Calculated properties

Q: What does r²SCAN+rVV10 give for sodium lead actinium chloride (NaPbAcCl₆) in P4₂nm?
A: The enthalpy of formation is -2.17 eV per atom.